First-principles data

Calculations on an In atom (bonded to 6 O; 3.23 Å from the defect) at interstitial H (charge +1; as a hydroxyl; nearest metals Ga at 2.3 Å, Ga at 2.4 Å, In at 2.6 Å, Ga at 3.0 Å and Ga at 3.0 Å) in amorphous InGaZnO4 (cooled at 3 K/ps) with DFT-r2SCAN (remark: not checked against measurements; a learned potential made the glass; without the cell's charged background, about 0.2 eV higher per unit of positive charge; with the core hole its sign may differ) yield an initial-state In 1s core-level shift (CLS) from the mean In binding energy in the defect-free film of 0.18 eV and a ΔEB(In 1s, initial state) with respect to the same site in the defect-free cell of 0.04 eV. Calculations on an In atom (bonded to 5 O; to 6 O without the defect; 2.37 Å from the defect) at an O vacancy (charge 0; the missing O was bonded to 4 In; nearest metals In at 1.7 Å, In at 2.1 Å, In at 2.2 Å, In at 2.4 Å and Ga at 3.4 Å) in amorphous 3:1:2 indium-gallium-zinc oxide with DFT-r2SCAN (remark: not checked against measurements; a learned potential made the glass; includes a lasting rearrangement of the glass; with the core hole its sign may differ) yield an initial-state In 1s core-level shift (CLS) from the mean In binding energy in the defect-free film of 0.30 eV and a ΔEB(In 1s, initial state) with respect to the same site in the defect-free cell of 0.09 eV.